Simulation summary

Compound  Case  Method  Remark  Result
otherwise H-passivated Si(001)-(2 × 1) surface  reaction Si3H8(g) → Si3H7* + H* (dissociative adsorption) at the two atoms of one dimer (bare Si and bare Si), periodic cell with a 2.36 nm² cross section  transition-state theory on HSE06-D3(BJ)//r2SCAN+rVV10  r2SCAN+rVV10 missed its lab check on barriers  log10 of the reaction rate per free site (s⁻¹) from the gas phase at 1 Torr and 600 °C 4.0; log10 of the reaction rate per free site (s⁻¹) from the gas phase at 1 Torr and 800 °C 3.3; log10 of the reaction rate per free site (s⁻¹) from the gas phase at 1 Torr and 1000 °C 2.9; base-10 logarithm of the forward reaction rate constant (s⁻¹) from the adsorbed complex at 400 °C 11.4; base-10 logarithm of the forward reaction rate constant (s⁻¹) from the adsorbed complex at 600 °C 11.5; base-10 logarithm of the forward reaction rate constant (s⁻¹) from the adsorbed complex at 800 °C 11.7
a-SiO$_2$, surface OH number density = 4.1 per nm²  etch step (*O)2SiF2 + HF(g) → (*O)SiF3 + *OH (HF breaking the Si-O back bond; once the site has reacted with 1 HF), bonded neighbors of one Si in the initial state: F (1.57 Å), F (1.57 Å), O (1.61 Å), O (1.61 Å), lateral cell area 1.45 nm²  transition-state theory on r2SCAN+rVV10  this method missed its lab check on barriers; one patch of a glass that a learned potential made; one site of one small amorphous model; the surface is metastable, as it has a lower form  log10 of the reaction rate per free site (s⁻¹) from the gas at 1 Torr and 250 °C -4.4; log10 of the reaction rate per free site (s⁻¹) from the gas at 1 Torr and 600 °C -1.7; log10 of the surface reaction rate constant in s⁻¹ at 25 °C, from the adsorbed state -11.1; log10 of the surface reaction rate constant in s⁻¹ at 250 °C, from the adsorbed state -1.0; log10 of the surface reaction rate constant in s⁻¹ at 600 °C, from the adsorbed state 4.4
(100)-(2×1) Si$_{0.5}$Ge$_{0.5}$ with one Cl on each dimer atom  etch step (*Si)2GeCl2 + HCl(g) → (*Si)GeCl3 + *SiH (HCl breaking the Ge-Si back bond; once the site has reacted with 1 Cl2), bonded neighbors of one Ge in the initial state: Cl (2.14 Å), Cl (2.24 Å), Si (2.37 Å), Si (2.46 Å), lateral cell area 1.22 nm²  transition-state theory on RPBE//r2SCAN+rVV10  r2SCAN+rVV10 missed its lab check on barriers; includes the strain of a crowded layer; one random arrangement of the alloy  log10 of the reaction rate per free site (s⁻¹) from the gas at 1 Torr and 25 °C -23.7; log10 of the reaction rate per free site (s⁻¹) from the gas at 1 Torr and 250 °C -12.1; log10 of the reaction rate per free site (s⁻¹) from the gas at 1 Torr and 600 °C -5.7
β-Si$_3$N$_4$(0001) surface with 6.0 NH$_2$/nm² and 6.0 NH/nm²  reaction N-H* + SiH4 → N-SiH3* + H2 (first ligand exchange), 1.50 nm² slab cell  transition-state theory on r2SCAN+rVV10  this method missed its lab check on barriers  log10 of the reaction rate per free site in s⁻¹ from the gas at 1 Torr and 100 °C -13.2; log10 of the reaction rate per free site in s⁻¹ from the gas at 1 Torr and 200 °C -9.9; log10 of the reaction rate per free site in s⁻¹ from the gas at 1 Torr and 300 °C -7.8; log10 of the reaction rate per free site in s⁻¹ from the gas at 1 Torr and 400 °C -6.2; log10 of the surface reaction rate constant in s⁻¹, starting from the adsorbed state, at 100 °C -6.3; log10 of the surface reaction rate constant in s⁻¹, starting from the adsorbed state, at 200 °C -2.6